r2SCAN predicts that cubic YCrNi₄ in F4̄3m has a N(E) within ~0.2 eV of E_F of 0.776 states/eV per atom and a spin polarization ratio near the Fermi energy of -34.73 %. PBEsol gives monoclinic Ag₈Cu in C2/m ((100)-plane biaxial strain: +4.5%) a N(E) within ~0.2 eV of E_F of 0.270 states/eV per atom, a strain energy E_s of 33.90 meV per atom and an average in-plane normal stress (+ tensile, − compressive) of 6.730 GPa. mBEEF predicts that tetragonal TiNbN₂ in P4/mmm ((001)-plane biaxial strain: -0.8%) has a N(E) within ~0.2 eV of E_F of 0.451 states/eV per atom, a ⟨v_F⟩ of 8.016 10⁵ m/s and an average in-plane normal stress (+ tensile, − compressive) of -5.506 GPa. LDA predicts that tetragonal Sc₂FeSn₄Ge₂ in I4/mmm (remark: doubtful) has a N(E) within ~0.2 eV of E_F of 0.242 states/eV per atom.